Calculated properties

Within r2SCAN on HSE06 geometries, aluminum-site gallium complexed with a nitrogen vacancy (GaAl–VN) in 2H-AlN (charge -2, spin 1/2, about Cs symmetry, nucleus: Al with 4 N at 1.86 to 1.90 Å, 5.25 Å from the atom with the most spin, mean of 2 alike) (remark: the isotropic part lacks core polarization) is found to have a ²⁷Al isotropic hyperfine coupling constant of 27.8 MHz and a ²⁷Al anisotropic hyperfine constant b (A∥ = a + 2b) of 1.69 MHz. Aluminum-site lead (PbAl) in alpha-Al2O3 (R-3c) (charge 0, spin 1/2, about C3 symmetry, nucleus: Al with 6 O at 1.83 to 2.01 Å, 3.37 Å from the atom with the most spin, mean of 3 alike) was studied in DD-PBE0 on HSE06 geometries (remark: the isotropic part lacks core polarization), where its ²⁷Al isotropic hyperfine coupling constant equals -3.80 MHz and its ²⁷Al anisotropic hyperfine constant b (A∥ = a + 2b) equals 0.43 MHz.